Calculated properties

zinc-blende InAs in F-43m, N on As's site, neutral by r2SCAN + T-matrix (remark: not checked against measurements; the host's gap nearly or wholly closes in this functional) => lowest phonon resonance frequency (sharp or broad resonance) in the scattering phase shifts 1.9 THz
3C-carborundum, H incorporated on the C sublattice, q = +3 by HSE06 (partly with r2SCAN force constants) + T-matrix (remark: not checked against measurements; the defect's scattering is probably a little low; a charged defect's resonance can depend on the cell's size; from a small supercell, whose images affect the defect strongly; rough, as an atom is too loosely held to be harmonic) => lowest phonon resonance frequency (sharp or broad resonance) in the scattering phase shifts 4.8 THz
MgO (magnesium monoxide), As in an interstitial position, q = -1 by PBEsol (partly with r2SCAN force constants) + T-matrix (remark: not checked against measurements; the defect's scattering is probably a little low; a charged defect's resonance can depend on the cell's size) => lowest phonon resonance frequency (sharp or broad resonance) in the scattering phase shifts 3.0 THz
wurtzite ZnO in P63mc, Pd on Zn's site, charge +1, 3 unpaired electrons by r2SCAN + T-matrix (remark: not checked against measurements; the defect's scattering is probably a little low; a charged defect's resonance can depend on the cell's size; leaves out scattering by the defect's spin or reorientation) => lowest phonon resonance frequency (sharp or broad resonance) in the scattering phase shifts 2.0 THz
zinc-blende GeSi, Fe incorporated on the Si sublattice, ordered approximant, q = -2 defect with 4 unpaired e⁻ by HSE06 (partly with r2SCAN force constants) + T-matrix (remark: not checked against measurements; leaves out scattering by the defect's spin or reorientation; the real, disordered material conducts heat much less well) => lowest phonon resonance frequency (sharp or broad resonance) in the scattering phase shifts 2.0 THz
diamond-cubic Ge in Fd-3m, Li on Ge's site, charge -1, 2 unpaired electrons by r2SCAN + T-matrix (remark: not checked against measurements; leaves out scattering by the defect's spin or reorientation; rough, as its electronic state depends on the k-points; rough, as an atom is too loosely held to be harmonic) => lowest phonon resonance frequency (sharp or broad resonance) in the scattering phase shifts 1.4 THz
GaAs (gallium monoarsenide), Ta in an interstitial position, +2 charge state with 3 unpaired e⁻ by HSE06 (partly with r2SCAN force constants) + T-matrix (remark: not checked against measurements; the defect's scattering is probably a little low; a charged defect's resonance can depend on the cell's size; leaves out scattering by the defect's spin or reorientation) => lowest phonon resonance frequency (sharp or broad resonance) in the scattering phase shifts 3.2 THz
monoclinic hafnium(IV) oxide, N incorporated on the O sublattice, threefold O site, defect charge +4, 1 unpaired e⁻, N moved off the site, effectively an interstitial beside the vacated site by HSE06 (partly with r2SCAN force constants) + T-matrix (remark: not checked against measurements; the defect's scattering is probably a little low; a charged defect's resonance can depend on the cell's size; leaves out scattering by the defect's spin or reorientation; the host's anharmonic force constants fit less well than usual) => lowest phonon resonance frequency (sharp or broad resonance) in the scattering phase shifts 5.2 THz
zinc-blende ZnSe in F-43m, P on Se's site, charge -1 by HSE06 (partly with r2SCAN force constants) + T-matrix (remark: not checked against measurements; the defect's scattering is probably a little low; a charged defect's resonance can depend on the cell's size) => lowest phonon resonance frequency (sharp or broad resonance) in the scattering phase shifts 2.9 THz
AlN (aluminium nitride), Bi incorporated on the Al sublattice, charge state q = 0 by r2SCAN + T-matrix (remark: not checked against measurements) => lowest phonon resonance frequency (sharp or broad resonance) in the scattering phase shifts 2.4 THz
wurtzite beryllium monoxide in No. 186, B incorporated on the O sublattice, q = -3 by r2SCAN + T-matrix (remark: not checked against measurements; the defect's scattering is probably a little low; a charged defect's resonance can depend on the cell's size) => lowest phonon resonance frequency (sharp or broad resonance) in the scattering phase shifts 6.1 THz
β-gallium sesquioxide, Co incorporated on the Ga sublattice, Ga_oct site, q = 0 by HSE06 (partly with r2SCAN force constants) + T-matrix (remark: not checked against measurements) => lowest phonon resonance frequency (sharp or broad resonance) in the scattering phase shifts 5.8 THz
rutile tin(IV) oxide, Cu in an interstitial position, q = +2, 1 unpaired spin by r2SCAN + T-matrix (remark: not checked against measurements; the defect's scattering is probably a little low; a charged defect's resonance can depend on the cell's size; leaves out scattering by the defect's spin or reorientation) => lowest phonon resonance frequency (sharp or broad resonance) in the scattering phase shifts 2.4 THz
beta-trisilicon tetranitride in No. 176, Mg incorporated on the Si sublattice, q = -2 by r2SCAN + T-matrix (remark: not checked against measurements; the defect's scattering is probably a little low; a charged defect's resonance can depend on the cell's size; this method makes the pure crystal's conductivity far too high) => lowest phonon resonance frequency (sharp or broad resonance) in the scattering phase shifts 6.7 THz
ZnInGaO4 in R3m, V on Ga's site, ordered model, charge +2 by PBEsol (partly with r2SCAN force constants) + T-matrix (remark: not checked against measurements; the defect's scattering is probably a little low; a charged defect's resonance can depend on the cell's size; the real, disordered material conducts heat much less well) => lowest phonon resonance frequency (sharp or broad resonance) in the scattering phase shifts 4.8 THz
cubic boron monoarsenide, Ti incorporated on the B sublattice, neutral charge state, 1 unpaired electron, off-site Ti, resembling a vacancy–interstitial pair by PBEsol (partly with r2SCAN force constants) + T-matrix (remark: not checked against measurements; leaves out scattering by the defect's spin or reorientation; rough, as its electronic state depends on the k-points; sensitive to a small gap between the defect's levels) => lowest phonon resonance frequency (sharp or broad resonance) in the scattering phase shifts 2.3 THz